{"compound": "bare Co(0001) surface", "system": "surface Co atom (bonded to 9 Co, and to As of the adsorbate; 0.1 Å above the adsorbate-free surface's top heavy atom) beside intact adsorbed AsH3, adsorbate coverage of 1.19 per nm²", "method": "RPBE ΔSCF on r²SCAN+rVV10 geometries", "remark": "its lab check passed, but had no case like this; its calibration, in a metal, may not carry over; at best metastable, as a reacted form is lower; about the mean of a spin-split line", "Co 2p3/2 binding energy (referenced to the Fermi level, calibrated to one measured line) [eV]": 778.26}